ScAl₅N₆ [P3m1, trigonal] by GGA-PBEsol → double refraction (ne − no) 0.006
Co₂Al₃ [I4/mmm, tetragonal] by r²SCAN (remark: without LO-TO splitting) → maximum zone-center phonon frequency (no LO-TO splitting) 424 cm^-1
PdSiSO2 [Pmma], at 4 GPa by GGA-PBEsol → calculated band gap 0.0 eV
CsRbSn₂O₃ [R3̄m, rhombohedral] by r²SCAN → low-frequency dielectric constant 9
CdHOF [Pmn21] by r²SCAN → D_calc 5.357 g/cc, average nearest-neighbor distance 1.492 Å, length of lattice vector a 3.452 Å, unit cell dimension b 5.510 Å, c lattice constant 4.838 Å, avg. distance from Cd to its 6 NNs 2.289 Å
NbNi₂Si₂ [I4/mmm, tetragonal] by GGA-PBEsol → electronic density of states near the Fermi level (within about 0.2 eV) 0.600 states/eV per atom, modulus of rigidity (Hill average) 87.20 GPa, isotropic Young's modulus in the Voigt–Reuss–Hill (VRH) scheme 229.7 GPa, single-crystal elastic constant C11 284.4 GPa, single-crystal elastic constant C12 165.2 GPa, single-crystal elastic constant C13 163.8 GPa
Mn₃Si₄ [I4/mmm, tetragonal] by GGA-PBEsol → wavenumber of the lowest-lying optical phonon at the Brillouin zone centre (negative if imaginary) 92.20 cm^-1
ordered Sn₀.₄Ge₀.₆S₀.₄Se₀.₆ [R3m, rhombohedral] by MACE-MPA-0 (machine-learned potential) → volume per atom 25 Å^3/atom